Simulation summary

At the HSE06 level, a K-for-Ba substitution in Bi3PtBa in P1, #1 (substitution level 1/6) shows a substitutional energy of 1.49 eV.

At the r²SCAN level, a Pb-for-Si substitution in Pd4SiP in Fddd, #70 (substitution level 1/4) shows a cell parameter a of 8.313 Å, a lattice constant b of 8.318 Å, a unit-cell parameter c of 11.17 Å, a ⟨d_NN⟩ (dopant site, 8-fold coordination) of 2.767 Å and an atomic volume change ΔΩ/Ω_0 of 4.710 %.

According to r2SCAN+D3(BJ), Au8SiGeO8 in P-4, #81 (remark: doubtful: it includes the strain energy of another functional's geometry) has an E_form of -0.60 eV per atom.

At the DD-PBE0 level, Zn2Cd2Mg3O7 in Cm, #8 shows a calculated largest energy gap near the Fermi level of 3.045 eV and a calculated E_gap (HOMO-LUMO) of 3.045 eV.

At the PBEsol+SOC level, a Cu-for-Zn substitution (next to 4 S) in ZnCdSSe in P-4m2, #115 (substitution level 1/8) (remark: doubtful: the moment doesn't fit the electron count, so bands are partly filled on this k-mesh) shows a cell spin magnetic moment of 0.850 μB, a highest spin magnetic moment among all atomic sites of 0.278 μB and a max. abs. orbital moment on a single atom of 0.065 μB.

According to PBEsol, a (11-20)-oriented surface of HgK4P2 in R-3m, #166 (14.0 Å slab) has a γ_surf of 0.31 J/m^2.

At the r2SCAN+D4 level, ordered Ga0.2Al0.8N in I4/m, #87 (remark: doubtful) shows an orientationally averaged effective hole mass (harmonic average) of 0.589 m0.

At the PBEsol level, a (100)-oriented surface of TiZr2O6 in P4_2/mnm, #136 (4.8 Å slab) shows an E_vac − E_VBM of 7.75 eV.